Simulation summary

Within MACE-MPA-0 (machine-learned potential), FeCoNi [P4/mmm] is found to have a formation energy of 0.01 eV per atom.
Selenium substituting for sulfur (next to 2 Cu and 2 Zr) in a sheet of Cu₂ZrS₃ (1 in every 18 substituted) was studied in GAM, where its calculated widest gap near the Fermi level equals 0.779 eV and its calculated gap between filled and empty levels equals 0.779 eV.
Within mBEEF, oxygen substituting for chlorine in CdSnSCl₂ [Cmcm] (1 in every 12 substituted) is found to have a net spin moment of the cell of 0.999 μB and a largest spin moment on one atom of 0.354 μB.
The (010) face of CuMoO₄-III (thickness t = 14.5 Å) was studied in v2-sregTM (remark: not the ground state), where its electron affinity equals 6.38 eV.
Within MACE-MPA-0 (machine-learned potential), CsLiSeO₄ [F-43m] is found to have a lowest optical phonon at the zone centre (negative if imaginary) of -76.65 cm⁻¹.
Within PET-OMAD-S (machine-learned potential), ordered Cd₀.₆Zn₀.₄Te [Cm] (remark: without LO-TO splitting) is found to have a highest zone-center phonon of 181 cm⁻¹.
Iridium substituting for rhodium in RuRhAl₂ [Fm-3m] (1 in every 8 substituted) was studied in HSE06, where its substitution energy equals 0.28 eV.
Within PBEsol, the (010) face of NbWAl₆ [C2/m] (thickness t = 9.7 Å) is found to have a surface energy of 1.93 J/m².
A neutral vacant gold site (site 4 of 4) in La₃Au₈Al₃ [P-1] (28-site supercell, all Δμ = 0 relative to the elemental phases) was studied in HSE06 (remark: doubtful: it includes the strain energy of another functional's geometry), where its formation energy equals 1.55 eV.
Ytterbium substituting for europium in EuMg₂Sb₂ [P-3m1] (1 in every 6 substituted) was studied in HSE06, where its density of states within about 0.4 eV of the Fermi level equals 0.008 states/eV per atom, its net spin moment of the cell equals 35 μB and its largest spin moment on one atom equals 6.946 μB.
Within r²SCAN+D3(BJ), a two-dimensional crystal of Hf₃TaSe₈ [P2/m] (2L) is found to have a work function of 5.06 eV.
A neutral ruthenium antisite on the copper site in SrRuCuO₅ [C2/c] (32-site supercell, all Δμ = 0 relative to the elemental phases) was studied in HSE06 (remark: doubtful: it includes the strain energy of another functional's geometry), where its formation energy equals -2.78 eV.
Within HSE06, a neutral vacant arsenic site (site 3 of 4) in ordered InP₀.₅As₀.₅ [P3m1] (supercell of 48 atoms) (remark: doubtful) is found to have a calculated widest gap near the Fermi level of 0.261 eV and a net spin moment of the cell of 1 μB.
The (001) face of scheelite ScVO₄ (thickness t = 13.2 Å) was studied in PBEsol, where its ionization energy equals 7.74 eV.
NaLiBe₂P₂ [P-3m1] was studied in MACE-MPA-0+D3(BJ) (machine-learned potential), where its lowest optical phonon at the zone centre (negative if imaginary) equals 137.4 cm⁻¹.
Within PBEsol, TiNb₂Sn [F-43m] is found to have a shear modulus (Hill average) of 31.00 GPa, a Young's modulus (Hill average) of 87.40 GPa, an elastic constant C11 of 179.7 GPa, an elastic constant C12 of 152.6 GPa, an elastic constant C44 of 53.46 GPa and a Poisson's ratio (Hill average) of 0.410.
The (11-20) surface of Mg2CdZn2Se5 [R3m] (4.1 Å film) was studied in PBEsol, where its ionization energy equals 5.77 eV.
Within PET-OMat-S (machine-learned potential), CuAlSSe [Cc] is found to have a bulk modulus of 73 GPa.
Within HSE06, a neutral manganese antisite on the indium site in MnCu₄In [P6₃mc] (supercell of 36 atoms) is found to have a density of states within about 0.4 eV of the Fermi level of 0.248 states/eV per atom, a spin polarisation near the Fermi level of 7.17 %, a net spin moment of the cell of 30.86 μB and a largest spin moment on one atom of 4.505 μB.
Hf substituting for Zr (site 2 of 2) in Lu4Zr3O12 [P-1] (1 in 6) was studied in HSE06, where its calculated widest gap near the Fermi level equals 5.892 eV and its calculated gap between filled and empty levels equals 5.892 eV.
Within LDA, antimony substituting for sulfur (site 1 of 3) in tetragonal In₂S₃ (1 in every 24 substituted) (remark: doubtful) is found to have a net spin moment of the cell of 0.096 μB and a largest spin moment on one atom of 0.051 μB.
The (10-10) face of Pb₆STe₅ [P-3m1] (thickness t = 3.9 Å) was studied in HSE06, where its ionization energy equals 4.76 eV.
Within r²SCAN+D3(BJ)-ATM, the (100) face of AcOBr [P4/nmm] (thickness t = 4.3 Å) is found to have an ionization energy of 6.78 eV.
Within PBEsol, Hf₅AlPb₂ [I4/mcm] is found to have a lowest optical phonon at the zone centre (negative if imaginary) of 46.00 cm⁻¹.